Computed values

crystal, symmetry, functional, volume [Å³/atom]
monoclinic ScBiRu2O6, C2/m, r2SCAN, 11.8
orthorhombic IrCo2RuSi4, Pmmm, r2SCAN, 11.8